DFT results

r2SCAN meta-GGA run on TaNb3Pt12 (Fmm2) finished: density of states N(E) averaged over approximately EF ± 0.4 eV = 0.541 states/eV per atom, excess enthalpy over a mechanical mixture of Pmmn TaPt3 and Pmmn NbPt3 = -0.149 meV per atom
HSE06 hybrid DFT run on Sr3Rh2Zn (R-3c), substitutional Ba impurity at the Sr site, 1/12 substitution finished: density of states N(E) averaged over approximately EF ± 0.4 eV = 0.345 states/eV per atom
rMS-RPBEl run on Zr15TaHg16 (I4/mmm) finished: density of states N(E) averaged over approximately EF ± 0.4 eV = 0.892 states/eV per atom
OFR2 run on Sr3Pd2As3 (P21/m), neutral Pd vacancy, 32-atom cell finished: density of states N(E) averaged over approximately EF ± 0.4 eV = 0.366 states/eV per atom